With DFT-PBE, we obtain for CdZn3S2Se2 in P3m1 (-3.6% biaxial strain in the (0001) plane, other dimensions held) an electron effective mass m* of 0.12 mₑ.